Simulation summary

Holes in CaLa2Te4 [I-42d] was studied in r2SCAN with spin–orbit coupling, where its thermopower S with 1e+18 carriers/cm³ at 600 K equals 576 μV/K, its thermopower S with 1e+19 carriers/cm³ at 600 K equals 379 μV/K, its thermopower S with 1e+20 carriers/cm³ at 600 K equals 201 μV/K and its thermopower S with 1e+21 carriers/cm³ at 600 K equals 82 μV/K. trigonal neodymium oxyselenide [P-3m1] (calculated at 300 K) was studied in r²SCAN, where its frequency ω at which the normalized cumulative κL of 100 nm grains reaches 50% equals 89 cm⁻¹ and its frequency ω at which the normalized cumulative κL of 100 nm grains reaches 90% equals 141 cm⁻¹. Within r2SCAN+rVV10 and r2SCAN, orthorhombic CsTbZnSe₃ [Cmcm] is found to have a vibrational frequency with the highest IR intensity of 128 cm⁻¹, an integrated molar absorption coefficient of the strongest IR band of 351 km/mol, a total infrared absorption intensity of 1000 km/mol and a highest infrared-active longitudinal optical mode frequency of 245 cm⁻¹. Electron transport in rhombohedral Sr₄PtO₆ [R-3c] was studied in r2SCAN with spin–orbit coupling, where its thermopower S with 1e+18 carriers/cm³ at room temperature equals -759 μV/K, its thermopower S with 1e+19 carriers/cm³ at room temperature equals -561 μV/K, its thermopower S with 1e+20 carriers/cm³ at room temperature equals -363 μV/K and its thermopower S with 1e+21 carriers/cm³ at room temperature equals -169 μV/K. Within r2SCAN+rVV10, tetragonal ordered AlSb₀.₅As₀.₅ [I-42d] (calculated at 600 K) is found to have a median MFP of heat-carrying phonons of 170 nm, a thermal-conductivity-weighted median phonon group velocity of 2.6 km s⁻¹ and a median phonon scattering time for heat-carrying modes of 66 ps. Within r²SCAN, tetragonal BaCu₂O₂ [I4₁/amd] is found to have a dimensionless Fröhlich coupling strength for electrons of 1.67, a polaron binding energy for electrons of 44 meV, a conduction-band polaron mass of 0.52 m₀, a hole polaron coupling constant (Froehlich alpha) of 3.48, a polaronic binding energy of a hole of 91 meV and a ⟨ħω_LO⟩ of 26 meV. Within r²SCAN, trigonal SrLaIrO₆ [P-31c] (remark: has imaginary modes) is found to have a most negative phonon frequency of -52 cm⁻¹. Within r2SCAN+rVV10, SnGeS3 [P21/c] is found to have a distance between the nearest germanium and sulfur atoms of 2.20 angstrom and a distance between the nearest tin and sulfur atoms of 2.63 angstrom. Within r2SCAN with spin–orbit coupling, electrons in AgZn2InS4 [I-42m] is found to have a peak thermoelectric power factor per relaxation time at room temperature of 1.7 ×10¹⁰ W/(m K² s), a peak thermoelectric power factor per relaxation time at 600 K of 4.5 ×10¹⁰ W/(m K² s) and a peak thermoelectric power factor per relaxation time at 900 K of 8.1 ×10¹⁰ W/(m K² s). Within r²SCAN, orthorhombic Zr₃Ga₅ [Cmcm] is found to have a temperature coefficient of resistance (TCR) at room temperature of 0.36 % per K, a ρ(77 K) of 6.4 micro-ohm cm, a 300 K resistivity of a 8 nm line along the most conductive of the three axes of 56 micro-ohm cm, a current-weighted MFP at room temperature of 6.3 nm, a Drude scattering time τ at room temperature of 13 fs and an electronic heat conductivity λe at room temperature by the Wiedemann–Franz–Lorenz law of 18 W/mK. rhombohedral Mn₃PSe₈ [R-3m] (calculated at 600 K) was studied in r2SCAN+rVV10, where its cubic anharmonicity of the forces at classical thermal amplitudes as a percentage of the harmonic term equals 26, its percentage of the inverse lifetime of heat-carrying phonons due to four-phonon collisions equals 9 and its Wigner coherence term as a percentage of total κL equals 3. Within r2SCAN with spin–orbit coupling, electron transport in orthorhombic Mg₂TaN₃ [Cmc2₁] is found to have a thermopower S with 1e+18 carriers/cm³ at 900 K of -710 μV/K, a thermopower S with 1e+19 carriers/cm³ at 900 K of -512 μV/K, a thermopower S with 1e+20 carriers/cm³ at 900 K of -317 μV/K and a thermopower S with 1e+21 carriers/cm³ at 900 K of -142 μV/K.